First-principles data

Formula	Symmetry	System	experimental value	Method	Result
BiNa2Tl5	I4/mmm	-	-	DFT (r2SCAN)	volume 28.7 Å³/atom
Ca2Fe2O8Ru	C2	-	-	DFT (r2SCAN)	volume 12.3 Å³/atom
magnesium metavanadate	I4/mmm	no spin	MgV2O6 (C2/m): formation enthalpy -526.19 kcal/mol (298 K)	r²SCAN+U	formation energy -2.49 eV/atom
FLi4O4V	Cc	-	-	hybrid DFT (HSE06)	theoretical band gap 5.82 eV
Ba2OTe	P4/nmm	-	-	r²SCAN+rVV10	magnetic moment 0.00 μB/atom
LiMo2N3	P63/mmc	-	-	DFT (r2SCAN)	density 6.96 g/cm³; cohesive energy 5.30 eV/atom; states at Fermi level 0.21 per eV per atom
BiF2MnO2	C2/c	-	-	r²SCAN+rVV10	volume 13.1 Å³/atom
IrNaSe2	Fd-3m	-	-	DFT (r2SCAN)	formation energy -0.71 eV/atom
La2Mn3O9	P-3m1	-	-	DFT (r2SCAN)	shear modulus 118 GPa; Young's modulus 297 GPa
BiBrCdSe2	Pnma	-	-	DFT-PBE	magnetic moment 0.00 μB/atom
ClHO3Si2	P3	-	-	optB86b-vdW	volume 18.2 Å³/atom
B2Ni2Y	C2/c	-	-	DFT-PBE	volume 12.2 Å³/atom
AsMgP	Pna2_1	-	-	hybrid DFT (HSE06)	theoretical least direct gap 2.09 eV
BiNa3S4Zn	R3m	-	-	hybrid DFT (HSE06)	theoretical band gap 2.04 eV
Fe3O12ReSr4	Im-3m	-	-	r²SCAN+U	volume 12.3 Å³/atom
AlBe2CuSe4	I-4	-	-	r²SCANh	volume 19.2 Å³/atom
γ-manganese dioxide	C2/m	double counting: following, kelvin: 600	MnO2 (β): band gap 0.26 eV (thermal gap from intrinsic conduction, intrinsic conductivity vs temperature)	PBEsol+DMFT at 600 K, paramagnetic	paramagnet's gap by DMFT 1.7 eV; paramagnet's largest lasting local moment along one axis by DMFT 2.9 μB; largest instantaneous local moment along one axis by DMFT 3.13 μB
Br6Cs3I3Sb2	P3m1	-	-	r²SCAN+rVV10	magnetic moment 0.00 μB/atom
BeCl3Cs	Pm-3m	-	-	DFT (r2SCAN)	formation energy -1.59 eV/atom
CsF5Pb2	I4/mcm	-	-	DFT-PBE	volume 21.9 Å³/atom
CoGeNi2Zn	R3m	-	-	DFT (r2SCAN)	magnetic moment 0.38 μB/atom
tellurium chloride pentafluoride	Cmcm	-	-	r²SCAN+D4	density 3.31 g/cm³
KBBF	R-3c	-	-	r²SCAN+rVV10	magnetic moment 0.00 μB/atom
β-F6Na2Th	-	-	-	hybrid DFT (HSE06)	magnetic moment 0.00 μB/atom